DFT results

According to CCSD(T) at the basis limit, the insertion of SiF2 into the H3C–SnH3 bond has an energy of the insertion transition state relative to the free reactants of 102.96 kJ/mol, an E(products) − E(reactants) of -177.38 kJ/mol and a singlet–triplet splitting of the attacking species of 313.84 kJ/mol.

At the PET-MAD (a learned potential) level, As hopping along Si²⁺-O-Sn(for Si³⁺) at a Si(110)/SiO2 interface, model A (across 30: Si-O-Si 151°) at +0.7% strain shows an E_form vs. the atom in crystalline Si of 4.56 eV and an energy after the jump minus energy before of -1.67 eV.

At the r²SCAN (our DFT code, on a learned potential's structure, mesh ang: 45) level, the Cu Σ5(100) twist boundary (model 2) shows a grain-boundary energy γGB of 1.03 J/m².

At the a tunnelling model on r²SCAN (our DFT code, unrelaxed) level, Ga for Si in plane 3 (site 1, with 4 Si as neighbours) at a contact of amorphous Co0.50Si0.50 on Si, sample 3 shows a log10 of the specific contact resistivity in Ω·cm² of -9.37.

According to PET-MAD (a learned potential), Si hopping along Si¹⁺-Si³⁺-O at a Si(110)/SiO2 interface, model C (entry 55: Si-Si 2.40 Å, Si-O-Si 142°) at -4.0% strain has an E_form vs. the atom in crystalline Si of 3.76 eV and a hopping barrier of 2.07 eV.

According to CCSD(T) at the basis limit, the reaction between HF, H2O and F2(HO)Si–OSiH3 has an activation energy Ea of 0.139 eV and a reaction energy ΔE of -0.088 eV.

At the r²SCAN (CP2K, relaxed) level, N hopping along Sn(for Si⁰)-Ge(for Si³⁺)-S(for O) at a rough Si(001)/SiO2 interface (entry 19: Si-Si 2.35 Å, Si-O-Si 140°) shows an E_form vs. the atom in crystalline Si of 0.373 eV and a hopping barrier of 1.06 eV.

According to CCSD(T) at the basis limit, the insertion of SiHF into the H3Si–OH bond has an E_bind of the complex of 48.47 kJ/mol, an energy of the insertion transition state relative to the free reactants of -15.79 kJ/mol and an E(products) − E(reactants) of -208.81 kJ/mol.